DFT results

When Zn8N4HF3 [C222] is calculated with DFT (LDA) (remark: doubtful: it includes the strain energy of another functional's geometry), the E_mix (ref. Zn2NF and Zn2NH, both I41/amd) is -6.091 meV/atom.